Simulation summary

Crystal; Space group; System; Theory; Remark; Result
K4Pd2H6BrCl; No. 44; -; LDA; doubtful; directionally averaged hole effective mass (harmonic mean) 1.016 m₀
Mg3Zn2CdS3Se3; Cm; -; PBEsol; -; "directionally averaged hole effective mass (harmonic mean) 0.434 m₀; excess enthalpy over a mechanical mixture of Cm MgZnSSe and Cm MgCdSSe 5.921 meV per atom"
Al2B4N5P; No. 146; -; PBEsol+D3; -; directionally averaged hole effective mass (harmonic mean) 1.321 m₀
KRbSn2S2O; No. 12; -; TASK; -; directionally averaged hole effective mass (harmonic mean) 0.452 m₀
PbBi2Te3Se; No. 6; -; r²SCAN+rVV10; doubtful; directionally averaged hole effective mass (harmonic mean) 0.264 m₀
RbNaPtC6N6; No. 149; -; r2SCAN; doubtful; directionally averaged hole effective mass (harmonic mean) 3.904 m₀
SrYLuF8; No. 5; -; r2SCAN; doubtful; directionally averaged hole effective mass (harmonic mean) 4.976 m₀
Rb2GeClI2Br; No. 71; -; PBEsol; -; "directionally averaged hole effective mass (harmonic mean) 0.173 m₀; G_Hill 7.25 GPa; Young's modulus E in the Hill approximation 19.09 GPa; highest Γ-point phonon frequency of the simulation cell 119.4 cm-1; ν_H 0.317; longitudinal sound velocity v_l (polycrystalline) 2.607 km s⁻¹"
CdGaSbSe; No. 160; -; r2SCAN; -; directionally averaged hole effective mass (harmonic mean) 0.100 m₀
SrAg2SeTe; No. 156; -; MS0; -; directionally averaged hole effective mass (harmonic mean) 0.268 m₀
InGa5Te4S2; No. 8; free-standing 2D crystal, 1-layer; BEEF-vdW; -; directionally averaged hole effective mass (harmonic mean) 0.317 m₀
LiBa2Sr2B3N6; No. 69; -; PBEsol; -; directionally averaged hole effective mass (harmonic mean) 0.758 m₀
CrGaS3; No. 36; -; rev-vdW-DF2; doubtful; directionally averaged hole effective mass (harmonic mean) 1.719 m₀
KAuCl2; No. 12; -; WC; doubtful; directionally averaged hole effective mass (harmonic mean) 1.992 m₀
Bi4SnSiO10; No. 8; -; SCAN; -; directionally averaged hole effective mass (harmonic mean) 1.465 m₀
B3AlNAs2P; Amm2; -; MGGAC; -; directionally averaged hole effective mass (harmonic mean) 0.281 m₀